DFT results

Within r2SCAN+U, ε-FeO(OH) is found to have an altermagnetic (AM) stabilisation energy ΔE = min(E_non-AM) − min(EAM) of 39.0 meV per magnetic atom, an average altermagnetic (AM) splitting of opposite-spin bands of 0.085 eV and a largest altermagnetic splitting between spin-up and spin-down bands of 0.42 eV. Within DFT-r2SCAN, CoTiO3 in R3c is found to have an altermagnetic (AM) stabilisation energy ΔE = min(E_non-AM) − min(EAM) of 9.2 meV per magnetic atom. ReTcCl8 in P2 was studied in r2SCAN+rVV10, where its altermagnetic (AM) stabilisation energy ΔE = min(E_non-AM) − min(EAM) equals 1.9 meV per magnetic atom, its average altermagnetic (AM) splitting of opposite-spin bands equals 0.011 eV and its largest altermagnetic splitting between spin-up and spin-down bands equals 0.08 eV. K2CoVO4(OH) in P21 was studied in r2SCAN+U, where its altermagnetic (AM) stabilisation energy ΔE = min(E_non-AM) − min(EAM) equals 0.0 meV per magnetic atom, its average altermagnetic (AM) splitting of opposite-spin bands equals 0.007 eV and its largest altermagnetic splitting between spin-up and spin-down bands equals 0.04 eV. Within PBE+U, ZnMn4O5 in I-4 is found to have an altermagnetic (AM) stabilisation energy ΔE = min(E_non-AM) − min(EAM) of 1.0 meV per magnetic atom, an average altermagnetic (AM) splitting of opposite-spin bands of 0.019 eV and a largest altermagnetic splitting between spin-up and spin-down bands of 0.15 eV. Within PBE+U, CrSbO4 in I41md is found to have an altermagnetic (AM) stabilisation energy ΔE = min(E_non-AM) − min(EAM) of 1.5 meV per magnetic atom, an average altermagnetic (AM) splitting of opposite-spin bands of 0.073 eV and a largest altermagnetic splitting between spin-up and spin-down bands of 0.43 eV. SrReO3 in Pnma was studied in DFT-r2SCAN, where its altermagnetic (AM) stabilisation energy ΔE = min(E_non-AM) − min(EAM) equals 169.1 meV per magnetic atom, its average altermagnetic (AM) splitting of opposite-spin bands equals 0.007 eV and its largest altermagnetic splitting between spin-up and spin-down bands equals 0.08 eV.